We ran r²SCAN on a neutral Ca vacancy defect (VCa) (16-fold site) in Ca3PtZn8 in R-3m, #166 (48-atom cell) and found that its avg. 1NN radial relaxation around the defect (+ outward, − inward) is -0.041 angstrom and its maximum host-atom displacement Δr_max is 0.331 angstrom.

When a neutral Ir vacancy defect (VIr) (next to 12 Ir) in Ir3Ni in P4/mmm, #123 (32-atom cell) is calculated with r²SCAN, the avg. 1NN radial relaxation around the defect (+ outward, − inward) is -0.040 angstrom and the maximum host-atom displacement Δr_max is 0.051 angstrom.